compound	space group	case	theory	remark	energy relative to the Cm order with 25% unlike pairs [meV/atom]
Sn3Ge5S8	Cm	Cm order with 12% unlike pairs	r2SCAN	doubtful: it includes the strain energy of another functional's geometry	-2.685